First-principles data

| crystal | case | theory | remark | result |
|---|---|---|---|---|
| S substituting for Al at the Σ5 (210)[001] symmetric tilt grain boundary in CsCl-type NiAl | 1.36 solute atoms per nm² | r²SCAN + Landauer transport | this method missed its lab check on pure metals' clean boundaries; may not be converged | additional specific resistance due to the solute -0.008 fΩ m²; RA 0.809 fΩ m²; mean electron reflectance 45.1 %; Landauer–Büttiker conductance per unit area 0.5577 ×10¹⁵ S/m² |
| N at the Σ19 symmetric tilt GB with boundary plane (116) and tilt axis [1-10] in bcc Mo | interstitial, 3.27 solute atoms per nm² | LAK + Landauer transport | the same calculation in r2SCAN missed its lab check on pure metals' clean boundaries; may not be converged; the boundary changed form in its last relaxation | additional specific resistance due to the solute 0.14 fΩ m²; RA 1.04 fΩ m²; mean electron reflectance 55.3 %; Landauer–Büttiker conductance per unit area 0.5335 ×10¹⁵ S/m² |
| cobalt incorporated on the aluminum sublattice at the Σ5 (310) symmetric tilt grain boundary about [001] in CsCl-type RuAl | 3.55 solute atoms per nm² | LDA + Landauer transport | the same calculation in r2SCAN missed its lab check on pure metals' clean boundaries; what a magnetic solute adds depends strongly on the functional; may not be converged | additional specific resistance due to the solute 0.070 fΩ m²; RA 2.29 fΩ m²; mean electron reflectance 75.1 %; Landauer–Büttiker conductance per unit area 0.3273 ×10¹⁵ S/m² |
| Mn at the Σ11 [1-10] symmetric tilt grain boundary with (113) boundary plane in fcc Rh | substituting for Rh, 1.19 solute atoms per nm² | PBEsol + Landauer transport | the same calculation in r2SCAN missed its lab check on pure metals' clean boundaries; what a magnetic solute adds depends strongly on the functional; may not be converged | additional specific resistance due to the solute 0.028 fΩ m²; RA 0.229 fΩ m²; mean electron reflectance 35.0 %; Landauer–Büttiker conductance per unit area 1.526 ×10¹⁵ S/m² |
| C in the asymmetric (10 -9 -1 7)/(5 -11 6 7) boundary of a 22°-misoriented hcp Ru bicrystal | lowest arrangement found, 3.37 solute atoms per nm² | PBEsol + Landauer transport | the same calculation in r2SCAN missed its lab check on pure metals' clean boundaries | additional specific resistance due to the solute -0.011 fΩ m²; RA 0.656 fΩ m²; R̄ (incident from (10 -9 -1 7) grain) 50.3 %; R̄ (incident from (5 -11 6 7) grain) 51.5 %; Landauer–Büttiker conductance per unit area 0.7758 ×10¹⁵ S/m² |
| interstitially C-doped (2 -3 5)/(-1 0 -1) asymmetric GB (104°) in the MnP-type phase of NiSi | site ranked 1 of 147 from the most stable by a learned potential, 0.79 solute atoms per nm² | LAK + Landauer transport | the same calculation in r2SCAN missed its lab check on pure metals' clean boundaries; may depend on the cell's size; may not be converged | additional specific resistance due to the solute 0 fΩ m²; RA 2.01 fΩ m²; R̄ (incident from (2 -3 5) grain) 52.8 %; R̄ (incident from (-1 0 -1) grain) 56.1 %; Landauer–Büttiker conductance per unit area 0.2712 ×10¹⁵ S/m² |
| Si at the Σ11 [1-10] symmetric tilt grain boundary with (113) boundary plane in fcc Cu | substituting for Cu, 1.18 solute atoms per nm² | LAK + Landauer transport | the same calculation in r2SCAN missed its lab check on pure metals' clean boundaries; may not be converged | additional specific resistance due to the solute 0.061 fΩ m²; RA 0.128 fΩ m²; mean electron reflectance 12.7 %; Landauer–Büttiker conductance per unit area 0.9885 ×10¹⁵ S/m² |
| θ-CuAl2 (112)[1-10] STGB with interstitial C | 1.21 solute atoms per nm² | r²SCAN + Landauer transport | this method missed its lab check on pure metals' clean boundaries; may include another fault beside the boundary; a lower structure may exist; may not be converged | additional specific resistance due to the solute 0.206 fΩ m²; RA 0.794 fΩ m²; mean electron reflectance 44.1 %; Landauer–Büttiker conductance per unit area 0.5557 ×10¹⁵ S/m² |
| H at the Σ11 [1-10] symmetric tilt grain boundary with (113) boundary plane in fcc Ir | interstitial, 2.72 solute atoms per nm² | r²SCAN + Landauer transport | this method missed its lab check on pure metals' clean boundaries; may not be converged | additional specific resistance due to the solute 0.005 fΩ m²; RA 0.289 fΩ m²; mean electron reflectance 37.1 %; Landauer–Büttiker conductance per unit area 1.282 ×10¹⁵ S/m² |
| Ti occupying Si sites at the (101) twin plane in C54 TiSi2 | 1.24 solute atoms per nm², with a the shortest axis and c the longest | r²SCAN + Landauer transport | this method missed its lab check on pure metals' clean boundaries; may not be converged | additional specific resistance due to the solute 0.463 fΩ m²; RA 1.45 fΩ m²; mean electron reflectance 48.2 %; Landauer–Büttiker conductance per unit area 0.3334 ×10¹⁵ S/m² |
| interstitial H at the Σ3 (112)[1-10] symmetric tilt grain boundary in L12 Al3Sc | 0.61 solute atoms per nm² | PBEsol + Landauer transport | the same calculation in r2SCAN missed its lab check on pure metals' clean boundaries; may not be converged | additional specific resistance due to the solute 0.020 fΩ m²; RA 1.75 fΩ m²; mean electron reflectance 49.7 %; Landauer–Büttiker conductance per unit area 0.2836 ×10¹⁵ S/m² |
| C at the asymmetric 61.9° grain boundary (1 -5 5)/(-7 -1 1) (Σ17) in fluorite CoSi2 | lowest arrangement found, 3.96 solute atoms per nm² | r²SCAN + Landauer transport | this method missed its lab check on pure metals' clean boundaries; a lower structure may exist; may not be converged | additional specific resistance due to the solute -0.86 fΩ m²; RA 2.10 fΩ m²; R̄ (incident from (1 -5 5) grain) 62.8 %; R̄ (incident from (-7 -1 1) grain) 62.4 %; Landauer–Büttiker conductance per unit area 0.2977 ×10¹⁵ S/m² |